ZrPtS3Te (P3m1) by r2SCAN+D3(BJ) → volume per atom 22.8 Å³ per atom